First-principles data

Calculations on ZrSSe (Se-Zr-S from the top) on GaSe in the AbbA AcB stacking (stacking listed bottom to top, anions in uppercase, layers strained to a common in-plane lattice constant) with rev-vdW-DF2 (remark: not checked against measurements; sensitive to the choice of valence shells) yield an energy difference from the AbbA BaC stacking order of 57.27 meV per unit cell and a d_int (distance between the layers' facing atomic planes) of 3.632 Å.

Calculations on an O vacancy with 2 N in place of 2 O beside it near the interface of amorphous SiO2 on amorphous InGaZnO4 (3.3 Å into the amorphous InGaZnO4 from interface 1) with HSE (remark: one site in one model; this method missed its lab check) yield a Fermi contact coupling of 14N at the atom carrying the most spin, charge state +4 of 23.9 MHz.